When the (100) face of TaWGe4 (Cmmm, No. 65) (7.1 Å film) is calculated with WC, the density of states within about 0.2 eV of the Fermi level is 0.737 states/eV per atom.
When ScNbSi4 (F222, No. 22) is calculated with PBEsol, the density of states within about 0.2 eV of the Fermi level is 0.352 states/eV per atom.
We ran PW91 on a slab cut parallel to the (001) plane of nickel monosilicide (NiSi) (about 8 Å thick, with Ti for the outermost Ni) and found that its density of states within about 0.2 eV of the Fermi level is 0.783 states/eV per atom.
We ran PBEsol on the (010) face of ordered Zr0.5Ti0.5Si (Pmc21, No. 26) (5.1 Å film) and found that its density of states within about 0.2 eV of the Fermi level is 1.173 states/eV per atom.
When the (111) surface of antifluorite Be2B (Fm-3m) (7.9 Å film) is calculated with RPBE, the density of states within about 0.2 eV of the Fermi level is 0.160 states/eV per atom.
We ran BLYP on the (100) face of VWN2 (Imm2, No. 44) (7.0 Å film) and found that its density of states within about 0.2 eV of the Fermi level is 0.539 states/eV per atom.
We ran rSCAN on 1T-titanium(IV) selenide and found that its density of states within about 0.2 eV of the Fermi level is 0.237 states/eV per atom and its mean Fermi velocity is 3.271 10⁵ m/s.
We ran PW91 on the (0001) face of hcp cobalt metal (10.1 Å film) and found that its density of states within about 0.2 eV of the Fermi level is 1.001 states/eV per atom, its spin polarisation near the Fermi level is -68.38 % and its largest spin moment on one atom is 1.664 μB.
We ran PBEsol on Hf (Fm-3m) and found that its density of states within about 0.2 eV of the Fermi level is 1.438 states/eV per atom and its mean Fermi velocity is 4.702 10⁵ m/s.
We ran PBEsol on the (010) face of PdNiSi2 (Pmn21, No. 31) (16.1 Å film) and found that its density of states within about 0.2 eV of the Fermi level is 0.387 states/eV per atom.
When the (100) face of hafnium silicon telluride (HfSiTe) (P4/nmm, No. 129) (3.7 Å film) is calculated with WC, the density of states within about 0.2 eV of the Fermi level is 0.847 states/eV per atom.
We ran PBEsol on a slab cut parallel to the (10-10) plane of PtPb (about 11 Å thick, with Sn for the outermost Pb) (remark: doubtful: the k-mesh, or the interpolation on it, may be too coarse) and found that its density of states within about 0.2 eV of the Fermi level is 0.559 states/eV per atom.